Computed values

compound & symmetry & system & theory & remark & result \\
\hline
tetrataenite (FeNi) & - & (110) facet, 3.5 Å film & PBEsol & - & average distance from each atom to its closest neighbor 2.394 Å; z$_{max}$ − z$_{min}$ of the slab's atomic positions 1.698 Å; shortest interatomic distance 2.370 Å \\
HfZrTiN3 & P3m1 & (11-20) surface, 4.7 Å film & optB88-vdW & doubtful: it includes the strain energy of another functional's geometry & surface formation energy 3.04 J/m^2 \\
Si$_{5}$Ge$_{3}$ & P$\bar{4}$3m & - & PBE & - & calculated E$_{g}$ 0.49 eV \\
Al$_{8}$In$_{2}$P$_{5}$SbAs$_{4}$ & Cm & - & MACE-MPA-0 (machine-learned potential) & - & bulk elastic modulus 79 GPa \\